Compound  Symmetry  Functional  Calculated energy gap [eV]
TlCeCu2F8  I422  HSE06  1.90